Crystal; Symmetry; System; Theory; Result
RbK2As; No. 225; temperature: 600, doping: 21; a constant relaxation time in r²SCAN with spin-orbit coupling; Seebeck coefficient at 600 K and a hole concentration of 10²¹ cm⁻³ in the constant relaxation time approximation 211 μV K⁻¹
Ca2AlVO6; No. 14; temperature: 600, bands: hse06, doping: 21; Boltzmann transport at a constant relaxation time (r²SCAN's bands fitted to HSE06's, with spin-orbit coupling); "Seebeck coefficient at 600 K and a hole concentration of 10²¹ cm⁻³ in the constant relaxation time approximation 250 μV K⁻¹; hole conductivity effective mass at p = 10²¹ cm⁻³ and 600 K 2.96 m_e; hole complexity factor at 600 K and p = 10²¹ cm⁻³ 3.9; p-type power factor maximised over carrier concentration at 600 K for a 10 fs scattering time 59.8 μW/(cm K²); maximum p-type power factor along the best axis at 600 K (τ = 10 fs) 63.8 μW/(cm K²); best-to-worst-axis S²σ ratio at 600 K, at the hole concentration that maximizes the best-axis S²σ 1.1"
Rb2CaH4; I4/mmm; temperature: 600, bands: hse06, doping: 21; Boltzmann transport at a constant relaxation time (r²SCAN's bands fitted to HSE06's, with spin-orbit coupling); "Seebeck coefficient at 600 K and a hole concentration of 10²¹ cm⁻³ in the constant relaxation time approximation 183 μV K⁻¹; hole conductivity effective mass at p = 10²¹ cm⁻³ and 600 K 3.08 m_e; hole complexity factor at 600 K and p = 10²¹ cm⁻³ 1.6; p-type power factor maximised over carrier concentration at 600 K for a 10 fs scattering time 30.7 μW/(cm K²); maximum p-type power factor along the best axis at 600 K (τ = 10 fs) 33.4 μW/(cm K²); best-to-worst-axis S²σ ratio at 600 K, at the hole concentration that maximizes the best-axis S²σ 1.3"
copper(I) chloride (CuCl); No. 141; temperature: 600, doping: 21; a constant relaxation time in r²SCAN with spin-orbit coupling; Seebeck coefficient at 600 K and a hole concentration of 10²¹ cm⁻³ in the constant relaxation time approximation 239 μV K⁻¹
Li2Mo3S4; R-3; temperature: 600, bands: hse06, doping: 21; Boltzmann transport at a constant relaxation time (r²SCAN's bands fitted to HSE06's, with spin-orbit coupling); "Seebeck coefficient at 600 K and a hole concentration of 10²¹ cm⁻³ in the constant relaxation time approximation 182 μV K⁻¹; hole conductivity effective mass at p = 10²¹ cm⁻³ and 600 K 4.90 m_e; hole complexity factor at 600 K and p = 10²¹ cm⁻³ 0.8; p-type power factor maximised over carrier concentration at 600 K for a 10 fs scattering time 19.1 μW/(cm K²); maximum p-type power factor along the best axis at 600 K (τ = 10 fs) 24.7 μW/(cm K²); best-to-worst-axis S²σ ratio at 600 K, at the hole concentration that maximizes the best-axis S²σ 1.5"